| Crystal | System | Functional | Remark | Initial-state O 1s core-level binding energy shift relative to the O average in the defect-free film [eV] | O 1s binding energy shift in the initial-state approximation, relative to the same atom without the defect [eV] |
|---|---|---|---|---|---|
| amorphous InGaZnO4 | O atom (bonded to 1 In and 3 Zn; 3.52 Å from the defect) at interstitial H (charge +1; as a hydroxyl; nearest metals Zn at 2.2 Å, Ga at 2.3 Å, In at 2.4 Å, In at 2.6 Å and Zn at 2.7 Å) | DFT-r2SCAN | not checked against measurements; a learned potential made the glass; without the cell's charged background, about 0.2 eV higher per unit of positive charge; with the core hole its sign may differ | 0.07 | 0.16 |